1. monoclinic AgCuSnSe3 (silver copper tin selenide) (#8), (010) slab, 8.3 Å thin film: PET-MAD-S 1.6 (machine-learned potential) surface energy 0.32 J/m²
2. GaAlSb2 (Pmc21), (010) surface, 7.5 Å film: DFT-PBEsol ionization energy 4.73 eV
3. In3GaN4 (P3m1), S substituting for N (site 4 of 4), 1 in 16: SevenNet-l3i5 (machine-learned potential) substitution energy -0.31 eV
4. monoclinic Al3 As3 In2 Sb2 (#8), Si incorporated on the Sb sublattice (next to 1 Al and 3 In), substitution level 1/6: DFT-PBEsol (remark: doubtful: the moment doesn't fit the electron count, so bands are partly filled on this k-mesh) net spin moment of the cell 0.555 μB, largest spin moment on one atom 0.051 μB
5. monoclinic magnesium titanium trioxide (MgTiO3) (#12): DFT-r2SCAN (remark: doubtful) electron effective mass 5.26 electron masses
6. Fe3Au5 (P2/m): DFT (LDA) density 16.09 g/cm³, mean distance to the nearest neighbour 2.644 Å, lattice constant a 4.724 Å, lattice constant b 2.825 Å, lattice constant c 9.087 Å, β of the conventional cell 101.2 °
7. orthorhombic ordered InBr0.5I0.5 (#38), ultrathin sheet, 2-layer-thick film: HSE06@PBE computed band gap 1.94 eV
8. bcc elemental iron: DFT-PBE magnetic moment 2.17 μB per atom; vs measured: saturation moment per atom = 2.2 μB (bulk)